Simulation summary

P42/nmc-phase ZrO2 whose cation sites are 6.25% Sc and whose O sites are 1.56% vacant, the vacancies compensating the dopant, epitaxial constraint: polar phase (111), biaxial strain 0%, orientation of lowest energy for this phase, 1 SQS, Zr30Sc2O63 / LDA (remark: not checked against measurements) / mean optical permittivity 5.54
P21/c HfO2 with 6.25% of the cations replaced by Lu, charge-balanced by O vacancies at 1.56% site concentration, zero external stress, random alloy modelled by one Hf30Lu2O63 SQS / r2SCAN (remark: not checked against measurements) / mean optical permittivity 4.49
tetragonal (P42/nmc) Hf0.5Zr0.5O2 with La on 3.12% of the cation sites, Y on 3.12% of the cation sites and compensating vacancies on 1.56% of the O sites, stress-free, one quasi-random Hf15Zr15LaYO63 cell / LDA (remark: not checked against measurements; the cell is held, and may deform if free) / mean optical permittivity 5.34
polar orthorhombic (Pca21) ZrO2 with Yb on 6.25% of the cation sites and compensating vacancies on 1.56% of the O sites, stress-free, one quasi-random Zr30Yb2O63 cell / LDA (remark: not checked against measurements) / mean optical permittivity 5.40
P42/nmc-phase HfO2 whose cation sites are 6.25% Sc and whose O sites are 1.56% vacant, the vacancies compensating the dopant, epitaxial constraint: polar phase (111), biaxial strain +1%, orientation of lowest energy for this phase, 1 SQS, Hf30Sc2O63 / r2SCAN+rVV10 (remark: not checked against measurements; the tetragonal cell is distorted, and is tetragonal only on average) / mean optical permittivity 4.69
Hf0.25Zr0.75O2:Ce (Pca2₁, Ce on 6.25% of cation sites), zero external stress, random alloy modelled by one Zr23Hf7Ce2O64 SQS / PBEsol (remark: not checked against measurements) / mean optical permittivity 5.59
tetragonal P42/nmc Hf0.5Zr0.5O2 with Al and Ta substituting 6.25% and 6.25% of the cations, respectively, zero external stress, random alloy modelled by one Hf14Zr14Al2Ta2O64 SQS / r2SCAN (remark: not checked against measurements; the tetragonal cell is distorted, and is tetragonal only on average) / mean optical permittivity 4.75
Ca:Hf0.5Zr0.5O2, tetragonal P42/nmc, 3.12% cation-site substitution with 1.56% compensating and 3.12% additional uncompensated O-site vacancies, zero external stress, random alloy modelled by one Zr16Hf15CaO61 SQS / LDA (remark: not checked against measurements) / mean optical permittivity 5.87